## (100)-oriented NbTaTe₈ surface (P422), 19.9 Å thin film
RPBE results
remark: doubtful: it includes the strain energy of another functional's geometry
specific surface energy: 0.0 J/m2

## GaInAsSb (P3m1), P_{As} center, site fraction 1/9
DFT-LDA results
a-axis lattice constant: 4.243 Å
lattice parameter c: 7.078 Å
avg. dopant–NN distance (4 neighbors): 2.491 Å
relative change in volume per atom: -0.578 %

## RuWO₄ (Cmmm), P_{O} center (next to 2 Ru and 1 W), x_P = 25%
DFT (r2SCAN) results
density of electronic states g(E) within roughly 0.4 eV on either side of the Fermi level: 0.381 states/eV per atom

## NbWSe4 (Pmmn), sheet, 2 layers
r2SCAN+rVV10 results
density of electronic states g(E) within roughly 0.2 eV on either side of the Fermi level: 0.499 states/eV per atom

## (110)-oriented Heusler Pd₂LiGe surface (Fm3̄m), 4.2 Å thin film
DFT (PBE) results
remark: doubtful: it includes the strain energy of another functional's geometry
specific surface energy: 0.9 J/m2

## Cd4S3Se (P3m1), Au substituting for Cd (site 4 of 4), 25% Au
DFT (PBE) results
remark: doubtful
total spin moment per cell: 0.104 μ_B
largest atomic spin magnetic moment: 0.058 μ_B

## SnGeSe₂ (P2₁/m), isolated sheet, 2 monolayers
GLLB-SC results
electron effective mass: 0.21 mₑ

## (100)-oriented MnCaSi surface (P4/nmm), 9.7 Å thin film
r2SCAN+rVV10 results
remark: doubtful: it includes the strain energy of another functional's geometry
specific surface energy: 1.4 J/m2

## AlNb₆SiC₄ (P6̄m2), Cl_{C} center (site 2 of 2), site fraction 1/16
DFT (PBE) results
remark: doubtful: it includes the strain energy of another functional's geometry
energy of substitution: 3.0 eV

## NbZnLiO₄ (P4₁22), Oᵢ⁰ center, 28-atom cell, μ_i = μ_i(pure element)
DFT (PBE) results
remark: doubtful: it includes the strain energy of another functional's geometry
formation energy: 1.4 eV

## (101̄0)-oriented NbTiC₂ surface (R3̄m), 3.6 Å thin film
r2SCAN+rVV10 results
vacuum work function: 3.6 eV

## TaZr₂C₂N (I4/mmm), W_{Zr} center, site fraction 1/10
DFT (r2SCAN) results
a-axis lattice constant: 3.237 Å
lattice parameter c: 13.69 Å
avg. dopant–NN distance (6 neighbors): 2.243 Å
relative change in volume per atom: -1.589 %